[HSE06+rVV10 on r²SCAN+rVV10 geometries] single In atom on free-standing graphene with a six-atom vacancy (one ring removed) whose 6 edge atoms are each terminated by one H (remark: the same calculation in r2SCAN+rVV10 missed its lab check): −ΔE_ads at the most stable site, relative to the free atom = 1.02 eV, E_TS − E_free atom for penetration through the sheet = 1.48 eV, lowest-energy-site energy with respect to an adatom on the pristine monolayer = -0.08 eV, E_TS for penetration vs. adatom on the pristine sheet = 2.42 eV
[RPBE on rescaled r²SCAN geometries] copper dialuminide in I4/mcm, pair of carbon interstitials, θ phase structure, 96-site supercell (remark: not checked against measurements): binding energy of the lowest-energy configuration found (positive = attractive) = 0.402 eV
[HSE06+rVV10 on r²SCAN+rVV10 geometries] lone iridium adatom on suspended monolayer 1H-WS2 with one W vacancy and its entire first S coordination shell of six atoms also vacant (remark: the same calculation in r2SCAN+rVV10 missed its lab check; the empty opening is metastable): −ΔE_ads at the most stable site, relative to the free atom = 8.60 eV, lowest-energy-site energy with respect to an adatom on the pristine monolayer = -5.92 eV
[HSE06+rVV10 on r²SCAN+rVV10 geometries] single Mn atom on freestanding 1H-phase MoTe2 monolayer with two Te vacancies on opposite faces at nearest sites (remark: the same calculation in r2SCAN+rVV10 missed its lab check): −ΔE_ads at the most stable site, relative to the free atom = 2.73 eV, E_TS − E_free atom for penetration through the sheet = -1.70 eV, lowest-energy-site energy with respect to an adatom on the pristine monolayer = -2.02 eV, E_TS for penetration vs. adatom on the pristine sheet = -0.99 eV
[HSE06+rVV10 on r²SCAN+rVV10 geometries] 1H-WS2 monolayer, free-standing, with two side-by-side S vacancies in the upper S plane and one Cr atom (remark: the same calculation in r2SCAN+rVV10 missed its lab check): −ΔE_ads at the most stable site, relative to the free atom = 2.71 eV, E_TS − E_free atom for penetration through the sheet = 1.80 eV, lowest-energy-site energy with respect to an adatom on the pristine monolayer = -1.88 eV, E_TS for penetration vs. adatom on the pristine sheet = 2.63 eV
[rev-vdW-DF2 on r²SCAN+rVV10 geometries] single Ag atom on freestanding h-BN monolayer with a 21.8° tilt grain boundary of pentagon-heptagon (5-7) pairs containing N-N bonds (remark: the same calculation in r2SCAN+rVV10 missed its lab check): −ΔE_ads at the most stable site, relative to the free atom = 0.21 eV, E_TS − E_free atom for penetration through the sheet = 4.64 eV, lowest-energy-site energy with respect to an adatom on the pristine monolayer = -0.03 eV, E_TS for penetration vs. adatom on the pristine sheet = 4.81 eV
[rev-vdW-DF2 on r²SCAN+rVV10 geometries] one Sr atom on an ideal, vacancy-free InSe ML membrane (freestanding) (remark: the same calculation in r2SCAN+rVV10 missed its lab check; may not be converged; a lower state that displaces an atom of the sheet isn't counted): −ΔE_ads at the most stable site, relative to the free atom = 1.62 eV
[RPBE on r²SCAN+rVV10 geometries] single Cr adatom on free-standing pristine graphene (remark: the same calculation in r2SCAN+rVV10 missed its lab check): −ΔE_ads at the most stable site, relative to the free atom = -0.05 eV, E_TS − E_free atom for penetration through the sheet = 7.12 eV
[RPBE on r²SCAN+rVV10 geometries] one Pb atom on free-standing monolayer 1T-ZrS2 with two S vacancies, one in each face and as close as they can be (remark: the same calculation in r2SCAN+rVV10 missed its lab check; the empty opening is metastable): −ΔE_ads at the most stable site, relative to the free atom = 2.17 eV, lowest-energy-site energy with respect to an adatom on the pristine monolayer = -0.18 eV
[rev-vdW-DF2 on r²SCAN+rVV10 geometries] Na adatom on free-standing N-doped monovacancy graphene, with the 3 atoms around the C vacancy replaced by N (remark: the same calculation in r2SCAN+rVV10 missed its lab check): −ΔE_ads at the most stable site, relative to the free atom = 3.14 eV, E_TS − E_free atom for penetration through the sheet = 1.23 eV, lowest-energy-site energy with respect to an adatom on the pristine monolayer = -2.43 eV, E_TS for penetration vs. adatom on the pristine sheet = 1.94 eV
[rev-vdW-DF2 on r²SCAN+rVV10 geometries] one Mo atom on free-standing monolayer 1H-MoS2 with a vacancy of one Mo and three of its S neighbours (cut from the upper face) (remark: the same calculation in r2SCAN+rVV10 missed its lab check): −ΔE_ads at the most stable site, relative to the free atom = 7.85 eV, lowest-energy-site energy with respect to an adatom on the pristine monolayer = -6.15 eV
[RPBE on r²SCAN+rVV10 geometries] one V atom on free-standing monolayer 1H-WS2 with two S vacancies, one in each face and as close as they can be (remark: the same calculation in r2SCAN+rVV10 missed its lab check): −ΔE_ads at the most stable site, relative to the free atom = 3.04 eV, E_TS − E_free atom for penetration through the sheet = 0.29 eV, lowest-energy-site energy with respect to an adatom on the pristine monolayer = -1.49 eV, E_TS for penetration vs. adatom on the pristine sheet = 1.83 eV